ordered W₀.₅Mo₀.₅STe (Pm) was studied in DFT (LDA), where its ΔE_f equals -0.55 eV/atom.

Within DFT (r2SCAN), Bi₂InS₄Cl(010) (C2/m) (7.8 Å film) is found to have an EA of 3.90 eV.

Neutral H in an interstitial position in Sc₂Pd₂Ge₃ (P2₁/m) (28-atom cell, from the pure elements) was studied in DFT (LDA) (remark: doubtful: it includes the strain energy of another functional's geometry), where its ΔE_f equals -0.09 eV.

fluorite-type RaF₂(110) (6.7 Å film) was studied in DFT (PBEsol), where its calculated E_g equals 5.12 eV.

Within hybrid DFT (HSE06), BaMnAlIn₂ (P4/mmm) is found to have a volume per atom of 24.4 Å3/atom.

A Cl substitutional on O (site 4 of 5) in RbLaW₂O₈ (C2/m) (1 in 16) was studied in mTASK, where its net spin magnetic moment per cell equals 0.999 μB.

A neutral Sb-on-P antisite (site 3 of 3) in GaAlPSb (Pm) (24-atom cell, from the pure elements) was studied in GAM, where its ΔE_f equals 0.77 eV.

Within DFT (PBEsol), the (110) surface of TiV2Ir (F-43m) (8.5 Å film) is found to have a density of electronic states g(E) within roughly 0.2 eV on either side of the Fermi level of 1.220 states/eV per atom.

In substituting for Ge in IrCoGe2 (Fm-3m) (1 in 16) was studied in BEEF-vdW (remark: doubtful: the average over energy may be far from the value at the Fermi level itself, and can even change the other way), where its density of electronic states g(E) within roughly 0.4 eV on either side of the Fermi level equals 0.573 states/eV per atom and its spin polarisation near the Fermi level equals -20.91 %.

Within HSE12s, MgY₃Ir₃Zn₂(010) (Amm2) (12.2 Å film) (remark: doubtful: it includes the strain energy of another functional's geometry) is found to have a surface energy σ of 1.41 J/m2.

A neutral Ti-on-K antisite (site 1 of 2) in K₃TiTa₂O₉ (P3̄m1) (30-atom cell) was studied in DFT (PBEsol), where its density of electronic states g(E) within roughly 0.4 eV on either side of the Fermi level equals 0.235 states/eV per atom.

A neutral Cd-on-Zn antisite (site 1 of 2) in MgCd₃Zn₂O₆ (Cm) (24-atom cell) was studied in DFT (r2SCAN), where its mean outward displacement of first-shell atoms from the defect site equals 0.168 Å and its maximum atomic displacement in the host lattice equals 0.214 Å.

La₃Bi₂S (P3̄m1) was studied in MACE-MPA-0 (machine-learned potential), where its volume per atom equals 32.7 Å3/atom.

Within hybrid DFT (HSE06), an In substitutional on Sn in ordered ZnSnP₀.₅Sb₁.₅ (C2) (1 in 8) is found to have a substitution energy of 0.17 eV.

Within r²SCAN+rVV10, a neutral vacant Cs site in Cs₂TiBr₅I (I4mm) (36-atom cell, from the pure elements) is found to have a ΔE_f of 5.19 eV.

Within DFT (r2SCAN), a C substitutional on O (4-fold site) in perovskite YGaO₃ (1 in 24) is found to have a substitution energy of 8.56 eV.

The (100) surface of SrMg2Zn2 (I4/mmm) (13.3 Å film) was studied in r²SCAN+rVV10, where its density of electronic states g(E) within roughly 0.2 eV on either side of the Fermi level equals 0.596 states/eV per atom.

RhPdCuIn (F4̄3m) was studied in DFT (r2SCAN), where its a-axis lattice constant equals 6.199 Å.

A Cd substitutional on Ga (site 1 of 2) in ordered In₀.₅Ga₀.₅Se (R3m) (1 in 8) was studied in PBEsol+D3(BJ) (remark: doubtful: it includes the strain energy of another functional's geometry), where its substitution energy equals 0.90 eV.

Within r²SCAN+rVV10, VMoF6 (R-3) is found to have a largest on-site spin moment of 1.921 μB.

BaAl₄O₇ (Pmn2₁) was studied in SevenNet-l3i5+D3(BJ) (machine-learned potential), where its ΔE_f equals -3.07 eV/atom.

Within DFT (PBEsol), a neutral Se vacancy (next to 2 Cd and 2 Zn) in Cd3Zn4Se7 (R3) (28-atom cell, from the pure elements) is found to have a ΔE_f of 2.78 eV.

A neutral vacant O site (3-fold site) in BiFeAl₂O₆ (R3) (40-atom cell) was studied in DFT (r2SCAN) (remark: not the ground state; doubtful: a label or description may not fit the structure that was computed), where its net spin magnetic moment per cell equals 18 μB and its largest on-site spin moment equals 3.926 μB.

Neutral H in an interstitial position in I (P2/c) (32-atom cell) was studied in r²SCAN+D3(BJ), where its net spin magnetic moment per cell equals 0.999 μB and its largest on-site spin moment equals 0.221 μB.